Computed values

We ran harmonic transition-state theory on optB88-vdW//rev-vdW-DF2 on the decomposition of surface-bound H2O to surface-bound OH and H on Mo(321) with 1.2 coadsorbed C6H6 per nm² (1.67 nm² of surface per periodic cell) (remark: the same calculation in rev-vdW-DF2 missed its lab check on clean surfaces' barriers; any barrier to entering the layer is left out) and found that its log10 of the reaction probability per collision from the gas (300 °C, if the layer doesn't block it) is 0.0. We ran harmonic transition-state theory on RPBE//rev-vdW-DF2 on the reaction HCOOH* → HCOO* + H* on Ru(10-15) precovered with 1.8 (Cp) per nm² (1.69 nm² cell) (remark: any barrier to entering the layer is left out) and found that its log10 of the reaction probability per collision from the gas (300 °C, if the layer doesn't block it) is -1.1.